Calculated properties

At the transition-state theory on rev-vdW-DF2//r²SCAN+rVV10 level, the reaction O-H* + MoOCl4 → O-MoOCl3* + HCl at a full inhibitor layer of acetic acid (bound by AcOH + OH* → C2H3O2* + H2O; 3.4 per nm²), less one molecule per cell, on amorphous SiO2 with 4.1 OH/nm² (1.45 nm² surface unit cell, gas-phase pressure of 10 Pa) (remark: not checked against measurements; one patch of a glass that a learned potential made; the slab has a lower form; with estimated vibrations) shows an Arrhenius activation energy at 400 °C, relative to the adsorbed state of 1.11 eV, a lg(k/s⁻¹) for the reaction starting from the adsorbed state, 400 °C of 4.9, a log10 of the backward rate constant (s⁻¹) at 400 °C of 7.1 and a decadic logarithm of the reaction probability per incident molecule at 400 °C of -6.5.